| Crystal | Symmetry | System | Functional | Result | observed |
|---|---|---|---|---|---|
| NiAs-type FeTe | - | - | r²SCAN | density of states N(E) averaged over approximately E$_F$ ± 0.2 eV 0.844 states/eV per atom; average Fermi velocity 3.391 10⁵ m/s; spin polarization near E$_F$ -45.82 %; maximum atom-resolved spin moment 2.543 Bohr magnetons | FeTe (P4/nmm): ordered moment 2 μB (for Fe) |
| Ti4CoAlN2 | P-6m2 | -3% uniaxial strain along [0001] | WC | density of states N(E) averaged over approximately E$_F$ ± 0.2 eV 0.688 states/eV per atom; strain energy per atom 9.928 meV atom⁻¹; uniaxial stress (tension positive) -8.756 GPa | - |
| tetragonal Au$_2$BaMn | P4/mmm, tetragonal | - | PBE | density of states N(E) averaged over approximately E$_F$ ± 0.2 eV 0.666 states/eV per atom; average Fermi velocity 4.815 10⁵ m/s; spin polarization near E$_F$ -42.96 %; maximum atom-resolved spin moment 3.959 Bohr magnetons | - |
| orthorhombic Ag$_6$AlSb | Pmm2, orthorhombic | +1% uniaxial strain along [010] | vdW-DF-C09 | density of states N(E) averaged over approximately E$_F$ ± 0.2 eV 0.278 states/eV per atom | - |
| Nb2CO2 | - | sheet | PBE | density of states N(E) averaged over approximately E$_F$ ± 0.2 eV 0.203 states/eV per atom | - |
| hexagonal SeZr | P6$_3$/mmc, hexagonal | on the lattice of ZrTe | r²SCAN | density of states N(E) averaged over approximately E$_F$ ± 0.2 eV 0.510 states/eV per atom | - |
| CdAl2CSi | P3m1 | at 3 GPa | r²SCAN | density of states N(E) averaged over approximately E$_F$ ± 0.2 eV 0.318 states/eV per atom | - |
| TiMoTe4 | P-6m2 | - | PBE | density of states N(E) averaged over approximately E$_F$ ± 0.2 eV 0.338 states/eV per atom | - |
| tetragonal O$_6$SnSr$_2$Ta | P4/mmm, tetragonal | - | r²SCAN | density of states N(E) averaged over approximately E$_F$ ± 0.2 eV 0.181 states/eV per atom | - |
| monoclinic F$_3$N$_3$Os$_2$ | C2, monoclinic | - | rev-vdW-DF2 | density of states N(E) averaged over approximately E$_F$ ± 0.2 eV 0.292 states/eV per atom | - |
| orthorhombic Bi$_3$Cu$_3$Sn$_2$ | Pmm2, orthorhombic | - | PBEsol | density of states N(E) averaged over approximately E$_F$ ± 0.2 eV 0.400 states/eV per atom | - |
| trigonal S$_2$Te$_2$TiW | P3m1, trigonal | - | r2SCAN+D3(BJ) | density of states N(E) averaged over approximately E$_F$ ± 0.2 eV 0.289 states/eV per atom | - |
| tetragonal Ni$_2$Si$_2$Y | I4/mmm, tetragonal | - | PBEsol | density of states N(E) averaged over approximately E$_F$ ± 0.2 eV 0.612 states/eV per atom | - |
| rhombohedral Al$_2$As$_3$Bi$_2$Ga$_3$ | R3m, rhombohedral | on the lattice of Ga3Al2Sb3Bi2 | WC | density of states N(E) averaged over approximately E$_F$ ± 0.2 eV 0.106 states/eV per atom | - |
| B1 NZr | - | - | optB88-vdW | density of states N(E) averaged over approximately E$_F$ ± 0.2 eV 0.341 states/eV per atom; average Fermi velocity 9.993 10⁵ m/s | - |
| orthorhombic CrHfN$_3$Ti | Imm2, orthorhombic | +1% biaxial strain in the (001) plane | LDA | density of states N(E) averaged over approximately E$_F$ ± 0.2 eV 0.385 states/eV per atom; spin polarization near E$_F$ -18.38 %; maximum atom-resolved spin moment 1.899 Bohr magnetons | - |